Simulation summary

- antifluorite magnesium methanide, Ge_{Mg} center, substitution level 1/32: optPBE-vdW (remark: doubtful) total magnetic moment per cell 0.222 μB, largest atomic spin magnetic moment 0.025 μB
- strontium bismuth aluminum oxide SrBi2Al2O7 (R32, #155), Si_{Al} center, substitution level 1/8: M05-2X (remark: doubtful) total magnetic moment per cell 1 μB
- MgCrO4 (magnesium chromate(VI)) (C2/m, #12), N_{O} center (site 3 of 5), substitution level 1/32: PBEsol total magnetic moment per cell 1 μB, largest atomic spin magnetic moment 0.497 μB
- Ga5Al2P7 (R3m), neutral P vacancy (site 3 of 7), 42-atom cell: r2SCAN+D3(BJ)-ATM (remark: doubtful) total magnetic moment per cell 1 μB, largest atomic spin magnetic moment 0.107 μB
- Na2IrF6 (P-31m), neutral Na vacancy, 27-atom cell: TM total magnetic moment per cell 4.002 μB, largest atomic spin magnetic moment 0.915 μB
- Cs2Li4AsSb (Pmm2, #25), Pb_{Li} center (next to 1 As, 3 Li and 2 Sb), substitution level 1/16: SOGGA (remark: doubtful) total magnetic moment per cell 0.242 μB, largest atomic spin magnetic moment 0.028 μB
- RbZn4P3 (R-3m), C substituting for P (4-fold site), 1 in 12: PBEsol (remark: doubtful) total magnetic moment per cell 0.331 μB, largest atomic spin magnetic moment 0.025 μB
- CaMn2NAs (Cmcm, #63), neutral Mn_{Ca} center, 30 atoms/cell: PBEsol total magnetic moment per cell 5.072 μB, largest atomic spin magnetic moment 3.716 μB
- potassium praseodymium sulfide KPrS2 (R-3m, #166), Bi_{Pr} center, substitution level 1/7: r2SCAN+SOC total magnetic moment per cell 11.95 μB, largest atomic spin magnetic moment 1.881 μB, magnitude of the largest atomic orbital magnetic moment 0.401 μB
- hexagonal perovskite Ba5Ta4O15, P_{O} center (site 1 of 3), substitution level 1/15: LDA (remark: doubtful) total magnetic moment per cell 0.046 μB, largest atomic spin magnetic moment 0.014 μB
- LaScBi2O6 (R3), Cd substituting for Bi (site 2 of 2), 1 in 6: r2SCAN+D3(BJ)-ATM total magnetic moment per cell 1 μB, largest atomic spin magnetic moment 0.188 μB
- gadolinium orthoaluminate perovskite, Cd_{Al} center, 12.5% Cd doping: r2SCAN total magnetic moment per cell 55 μB, largest atomic spin magnetic moment 6.755 μB